Calculated properties

OH-terminated m-ZrO2(-111) (4.5 bridging OH nm⁻²), surface Zr atom (bonded to 6 O, and to N of the adsorbate; 1.5 Å below the adsorbate-free surface's top heavy atom) beside intact adsorbed SiMe2(NMe2)2, coverage 0.75 per nm²; PBEsol ΔSCF on r2SCAN+rVV10 geometries (remark: its lab check passed, but had no case like this; a bond of the surface opens; less sure for a transition metal in a compound); Zr 3d5/2 binding energy shift relative to the substrate peak: -0.14 eV
CH3CH2NHCH3* on Ni/Si-terminated NiSi(111); rev-vdW-DF2 (remark: this method missed its lab check on binding energies); adsorption free energy in the harmonic approximation at 200 °C and 10 Pa: -0.23 eV; adsorption free energy in the harmonic approximation at 300 °C and 10 Pa: 0.03 eV; adsorption free energy in the harmonic approximation at 400 °C and 10 Pa: 0.29 eV
a-InZnO (In:Zn = 1:2), O atom (neighbours Zn at 1.98 Å (which has 4 O), In at 2.06 Å (5 O), In at 2.10 Å (5 O); 2.53 Å from the defect) at an O vacancy (charge 0; the missing O was bonded to 2 In and 2 Zn; nearest metals In at 2.0 Å, Zn at 2.0 Å, Zn at 2.1 Å, In at 2.4 Å and Zn at 3.4 Å); r2SCAN (remark: such values missed their lab check; a learned potential made the glass; it may ionize in a larger cell); ¹⁷O quadrupolar coupling constant C_Q: 5.66 MHz; quadrupolar asymmetry: 0.62
low-density a-InGaZnO4 model with ρ = 5.24 g·cm⁻³, O atom (bonded to 3 In; to 3 In and 1 Zn without the defect; 3.31 Å from the defect) at an O vacancy holding one H (charge +1; as H on metal; the missing O was bonded to 2 Ga and 1 Zn; nearest metals Ga at 1.8 Å, Ga at 2.1 Å, Zn at 2.7 Å, In at 3.6 Å and In at 3.9 Å); LAK on r2SCAN geometries (remark: such values missed their lab check; a learned potential made the glass); ¹⁷O quadrupolar coupling constant C_Q: 4.63 MHz
H interstitial in amorphous In-Ga-Zn-O (In:Ga:Zn = 3:2:1), 174-atom sample no. 3; DD-PBE0 (remark: a learned potential made the glass; the activation energy is too high, to judge by measurements); Em (long-range, from the deepest site), q = +1: 1.48 eV
In-Ga-Zn oxide (amorphous, 4:2:3 metal atomic ratio), H atom (neighbours Zn at 1.58 Å (which has 3 O), Ga at 1.76 Å (4 O); nearest O at 2.35 and 2.44 Å) at an O vacancy holding one H (charge -1; as H on metal; the missing O was bonded to 1 In, 1 Ga and 2 Zn; nearest metals Zn at 1.6 Å, In at 2.0 Å, In at 2.2 Å, Zn at 2.3 Å and Ga at 3.0 Å); LAK on r2SCAN geometries (remark: such values missed their lab check, which had only other elements; a learned potential made the glass; it may ionize in a larger cell; metals trap two of the electrons, and in HSE06 such forms are almost never as stable as charge +1); electric quadrupole coupling constant C_Q of the ²H nucleus: 0.091 MHz; quadrupolar asymmetry: 0.20
rutile-based superlattice of TiO2 and ZrO2 layered parallel to the (001) plane, 3 and 1 cation planes in turn, stress-free, space group Imma, the ideal rutile cell's axes a ≤ b; PBEsol on r2SCAN+rVV10 geometries (remark: not checked against measurements); average BEC of O along a: -2.89 e; avg. O Born effective charge (BEC, bb component): -2.89 e; Born effective charge along c averaged over all O ions: -3.51 e
first intermediate in the aqueous cleavage of the Si-Si bond of SiH(OH)2-SiH3 (a cluster model of silicon) by OH⁻, 3 further explicit waters, etchant at 1 mol/L, associative path; at this point: adduct; B3LYP-D4/C-PCM; distance between the central Si and the leaving Si: 2.368 Å